Simulation summary

| Formula | Symmetry | Case | Method | Remark | Result |
|---|---|---|---|---|---|
| CuAsO4 | I41md | - | r2SCAN+D3(BJ) | doubtful: it includes the strain energy of another functional's geometry | ΔEf -0.98 eV atom⁻¹ |
| Ta6RhPt5 | Immm | - | r2SCAN+SOC | - | DOS within ~0.4 eV of EF 0.544 states/eV per atom |
| In3GaPSb3 | P1 | Si substituting for P, 1 in 4 | r2SCAN | - | a-axis length 4.421 angstrom; unit-cell edge length b 7.665 angstrom; cell length c 7.762 angstrom; average of the 4 shortest interatomic distances from the doping site 2.545 angstrom; change in cell volume per atom 0.299 % |
| KNaCu2Te2 | P-3m1 | (11-20) surface, 8.8 Å film | r2SCAN | - | ionization energy 4.33 eV |